PET-OMat-S (machine-learned potential) predicts that a C54 titanium digermanide(001) slab (slab thickness = 4.4 Å) has an E_surf of 1.2 J m⁻².
DFT (PBEsol) predicts that ordered Mo0.5W0.5O3 (space group P4mm) (remark: doubtful: the cell and its end members may not have kept one structure) has a ΔE_mix vs. P4/nmm WO3 and P4/nmm MoO3 of 3.061 meV per atom.